* BaAg2 (P6/mmm): r2SCAN + Boltzmann transport with electron-phonon scattering (remark: this method missed its lab check) electrical resistivity due to phonon scattering at 295 K, current along a 11.8 μΩ-cm, ρ$_{ph}$ along the c axis at 295 K 21.6 μΩ-cm, phonon-limited ρ (295 K, from direction-averaged σ) 13.9 μΩ-cm, electron mean free path at 295 K, ρλ/ρ$_{ph}$ 16.3 nm
* AuCu3-type YIn$_3$: PBEsol + Boltzmann transport (remark: the same calculation in r2SCAN missed its lab check) intrinsic (phonon-limited) resistivity ρ at 295 K 12.6 μΩ-cm, intrinsic (phonon-limited) resistivity ρ at 373 K 15.8 μΩ-cm, intrinsic (phonon-limited) resistivity ρ at 673 K 27.9 μΩ-cm
* cubic MgCuSn (F-43m): r2SCAN + Boltzmann transport with electron-phonon scattering (remark: this method missed its lab check) intrinsic (phonon-limited) resistivity ρ at 295 K 5.77 μΩ-cm, electron mean free path at 295 K, ρλ/ρ$_{ph}$ 18.5 nm
* 1T-CoTe$_2$: r2SCAN + Boltzmann transport with electron-phonon scattering (remark: this method missed its lab check; without dispersion, so weakly bound layers or chains may lie too far apart) electrical resistivity due to phonon scattering at 295 K, current along a 21.1 μΩ-cm, ρ$_{ph}$ along the c axis at 295 K 51.5 μΩ-cm, phonon-limited ρ (295 K, from direction-averaged σ) 26.3 μΩ-cm, electron mean free path at 295 K, ρλ/ρ$_{ph}$ 6.06 nm
* Mo3B2 (P4/mbm): PBEsol + Boltzmann transport (remark: the same calculation in r2SCAN missed its lab check) electrical resistivity due to phonon scattering at 295 K, current along a 17.5 μΩ-cm, ρ$_{ph}$ along the c axis at 295 K 28.3 μΩ-cm, direction-averaged phonon-limited resistivity at 295 K 20.1 μΩ-cm
* Au2ScAl (Fm-3m): PBEsol + Boltzmann transport (remark: the same calculation in r2SCAN missed its lab check; the phonons aren't converged; the lattice has imaginary phonons at 295 K in one or more functionals; the mean free path is too short for Boltzmann transport to be reliable) intrinsic (phonon-limited) resistivity ρ at 295 K 39.1 μΩ-cm, intrinsic (phonon-limited) resistivity ρ at 373 K 48.7 μΩ-cm, intrinsic (phonon-limited) resistivity ρ at 673 K 82.0 μΩ-cm
* Al3Ir (P63/mmc): r2SCAN + Boltzmann transport (remark: this method missed its lab check; the lattice has imaginary phonons at 295 K in one or more functionals) electrical resistivity due to phonon scattering at 295 K, current along a 23.6 μΩ-cm, ρ$_{ph}$ along the c axis at 295 K 31.3 μΩ-cm, direction-averaged phonon-limited resistivity at 295 K 25.7 μΩ-cm
* CsCl-type LuAu: PBEsol + Boltzmann transport with electron-phonon scattering (remark: the same calculation in r2SCAN missed its lab check) intrinsic (phonon-limited) resistivity ρ at 295 K 17.8 μΩ-cm, electron mean free path at 295 K, ρλ/ρ$_{ph}$ 6.36 nm
* B32 LiZn: r2SCAN + Boltzmann transport with electron-phonon scattering (remark: this method missed its lab check) intrinsic (phonon-limited) resistivity ρ at 295 K 7.27 μΩ-cm, electron mean free path at 295 K, ρλ/ρ$_{ph}$ 11.7 nm
* A15 V$_3$Ir (Pm-3n): r2SCAN + Boltzmann transport with electron-phonon scattering (remark: this method missed its lab check) intrinsic (phonon-limited) resistivity ρ at 295 K 16.0 μΩ-cm, electron mean free path at 295 K, ρλ/ρ$_{ph}$ 8.64 nm
* L12 LaPb3 (Pm-3m): PBEsol + Boltzmann transport with electron-phonon scattering (remark: the same calculation in r2SCAN missed its lab check) intrinsic (phonon-limited) resistivity ρ at 295 K 18.0 μΩ-cm, electron mean free path at 295 K, ρλ/ρ$_{ph}$ 5.84 nm
* B2 CaHg: r2SCAN + Boltzmann transport with electron-phonon scattering (remark: this method missed its lab check) intrinsic (phonon-limited) resistivity ρ at 295 K 10.5 μΩ-cm, electron mean free path at 295 K, ρλ/ρ$_{ph}$ 9.95 nm
* Ru2NbAl (Fm-3m): PBEsol + Boltzmann transport with electron-phonon scattering (remark: the same calculation in r2SCAN missed its lab check; it has a gap, or nearly one, in some functional, so may be no metal) intrinsic (phonon-limited) resistivity ρ at 295 K 27.2 μΩ-cm, electron mean free path at 295 K, ρλ/ρ$_{ph}$ 31.8 nm
* NaHg2 (P6/mmm): PBEsol + Boltzmann transport with electron-phonon scattering (remark: the same calculation in r2SCAN missed its lab check; the lattice has imaginary phonons at 295 K in one or more functionals; the phonons aren't converged) electrical resistivity due to phonon scattering at 295 K, current along a 17.9 μΩ-cm, ρ$_{ph}$ along the c axis at 295 K 13.3 μΩ-cm, phonon-limited ρ (295 K, from direction-averaged σ) 16.0 μΩ-cm, electron mean free path at 295 K, ρλ/ρ$_{ph}$ 8.13 nm
* CrB-type HfAl: PBEsol + Boltzmann transport (remark: the same calculation in r2SCAN missed its lab check) electrical resistivity due to phonon scattering at 295 K, current along a 16.4 μΩ-cm, ρ$_b$(295 K), phonon-limited 48.6 μΩ-cm, ρ$_{ph}$ along the c axis at 295 K 38.9 μΩ-cm, direction-averaged phonon-limited resistivity at 295 K 28.0 μΩ-cm
* β-WB: r2SCAN + Boltzmann transport (remark: this method missed its lab check) electrical resistivity due to phonon scattering at 295 K, current along a 16.3 μΩ-cm, ρ$_b$(295 K), phonon-limited 12.1 μΩ-cm, ρ$_{ph}$ along the c axis at 295 K 11.2 μΩ-cm, direction-averaged phonon-limited resistivity at 295 K 12.9 μΩ-cm